Calculated properties

Within HSE, tetragonal YOF is found to have a complexity factor of the holes in HSE06 of 11.2, a hole mass in HSE06, in the lightest direction of 1.18 mₑ, a hole mass in HSE06, in the heaviest direction of 31.84 mₑ, a least vertical distance from the holes' band to the next, near its edge, in HSE06 of 0.60 eV, an assured complexity factor of the holes in HSE06 of 8.9 and an assured density-of-states mass of the holes in HSE06 of 6.67 mₑ.